Calculated properties

| compound | symmetry | case | theory | result |
|---|---|---|---|---|
| monoclinic CuCo₃(PO₄)₄(1 0 1̄) | Pm | terminated by 2 O, with O and Co beneath, from the bulk band edges | DFT-r2SCAN | VBM depth below vacuum 8.39 eV |
| RbMgPO4 | Pnma | (001) surface, ending in O over Rb, from the bulk band edges | DFT-r2SCAN | conduction band minimum below the vacuum level 0.72 eV |